DFT results

HfO2 (space group Pca21), C on O's site next to Mg on Hf's site, charge +2, at a 3-fold site of O, C1 symmetry, atom: the defect's C, with 2 O, 2 Hf and 1 Mg as neighbours
functional: r²SCAN
largest eigenvalue of the on-site force-constant matrix (all other atoms held fixed): 51.7 eV/Å²
self-force constant along the middle principal axis with the rest of the lattice frozen: 42.5 eV/Å²
self-force constant along the softest principal axis with the rest of the lattice frozen: 12.1 eV/Å²